DFT results

Formula & Theory & Remark & Energy of B in the substitutional position above its ground-state configuration there [eV] & Energy difference between interstitial B and the most stable state of B there [eV] \\
\hline
lattice diffusion of B in Ir & GGA-PBEsol & the same calculation in r2SCAN missed its lab check & 0.79 & 0.00 \\
B diffusion along the Σ7 (321)[-111] symmetric tilt grain boundary in bcc Mo & RPBE & the same calculation in r2SCAN missed its lab check & 1.09 & 0.00 \\